shorted MIM capacitor with a wurtzite Al0.67Sc0.33N(0001) dielectric and Al(111) electrodes, 8 cation planes thick, ordered alloy with zigzag chains of the rarer cation, fcc Al strained to fit the film, abrupt single-domain model, with 1/3 H added for each outermost cation at its top interface, polarized toward the top interface, at the interface that the polarization points toward / r2SCAN+rVV10 (remark: not checked against measurements; an electrode reconstructed) / greatest height of the film's N beyond its outermost cations: -0.51 Å